{"formula": "YHfPt4Zn2 intermetallic", "sg": "No. 187", "xc": "r²SCAN", "average DOS within approximately ±0.2 eV of the Fermi level [states/eV per atom]": 0.371}
{"formula": "titanium aluminum nitride (Ti2AlN)", "sg": "No. 194", "case": "uniaxial strain ε = -2% along [1-100]", "xc": "TPSS", "average DOS within approximately ±0.2 eV of the Fermi level [states/eV per atom]": 0.460}
{"formula": "CdNi intermetallic", "sg": "No. 166", "xc": "optB86b-vdW", "average DOS within approximately ±0.2 eV of the Fermi level [states/eV per atom]": 0.894}
{"formula": "D022 vanadium trialuminide", "case": "uniaxial strain ε = -1.6% along [100]", "xc": "r²SCAN", "average DOS within approximately ±0.2 eV of the Fermi level [states/eV per atom]": 0.212, "Fermi velocity averaged over the Fermi surface [10⁵ m/s]": 2.082, "energy difference ΔE with respect to the unstrained lattice [meV atom⁻¹]": 2.365, "stress along the uniaxial loading direction (positive for tension) [GPa]": -3.247}